We ran PBEsol on trigonal Mo3RuPt2Si3 (P3m1) (remark: doubtful: it includes the strain energy of another functional's geometry) and found that its formation energy from the elements is -0.1 eV per atom.

We ran PBE on NiAs-type MoN (P63/mmc) (+2% uniaxial strain along [1-100]) and found that its mean density of states in a window of roughly ±0.2 eV centred on EF is 0.467 states/eV per atom and its ⟨vF⟩ is 6.847 10⁵ m/s.